Calculated properties

a-In–Ga–Zn–O with cation ratio In:Ga:Zn = 4:1:1, O atom (of a hydroxyl; neighbours Zn at 2.06 Å (which has 4 O), Zn at 2.15 Å (4 O), In at 2.25 Å (6 O); H at 0.973 Å; 0.97 Å from the defect) at interstitial H (charge +1; as a hydroxyl; nearest metals Zn at 2.4 Å, Zn at 2.5 Å, In at 2.6 Å, Ga at 2.6 Å and Ga at 2.8 Å), 1 eV broadening applied, energy calibrant: measured ZnO peak by r2SCAN with half a core hole (remark: such values missed their lab check; a learned potential made the glass) => photon energy at which the O K-edge absorption cross section first reaches 0.25 Mb 533.71 eV, absorption-weighted mean photon energy ⟨E⟩ at the O K edge from 528 to 548 eV 539.89 eV, E_peak (O K-edge XAS, peak 1 of 4) 536.0 eV, position of the 2nd of 4 oxygen K-edge absorption peaks 538.5 eV, photon energy at the 3rd of 4 O K-edge absorption maxima 543.0 eV, energy of the 4th of 4 peaks in the oxygen K-edge X-ray absorption spectrum 547.3 eV
amorphous In-Ga-Zn oxide (In:Ga:Zn = 4:2:3), O atom (neighbours In at 2.07 Å (which has 5 O), In at 2.10 Å (6 O), In at 2.17 Å (6 O)), defect-free, quenched sample 5, 1 eV broadening, energy scale calibrated to ZnO's measured peak by LAK with a full core hole on r2SCAN geometries (remark: such values missed their lab check; a learned potential made the glass) => photon energy at which the O K-edge absorption cross section first reaches 0.25 Mb 531.14 eV, absorption-weighted mean photon energy ⟨E⟩ at the O K edge from 528 to 548 eV 538.19 eV, E_peak (O K-edge XAS, peak 1 of 2) 532.5 eV, position of the 2nd of 2 oxygen K-edge absorption peaks 537.4 eV